Calculated properties

compound & symmetry & system & theory & result \\
\hline
alpha-Ta2C & P-3m1 & Ge substituting for C, 1 in 9 & DFT (r2SCAN) & density of states within about 0.4 eV of the Fermi level 0.294 states/eV per atom \\
A15 trimolybdenum silicide & Pm$\bar{3}$n & Cr atom occupying a Si lattice site, site fraction 1/8 & rMS-RPBEl & density of states within about 0.4 eV of the Fermi level 0.531 states/eV per atom; spin polarisation near the Fermi level 6.13 %; net spin moment of the cell 3.006 μB; largest spin moment on one atom 2.481 μB \\
rock-salt InSe & Fm-3m & - & DFT (r2SCAN) & density of states within about 0.4 eV of the Fermi level 0.411 states/eV per atom \\
Zr$_2$VCN$_2$ & P3m1 & - & DFT-PBEsol & density of states within about 0.4 eV of the Fermi level 0.419 states/eV per atom \\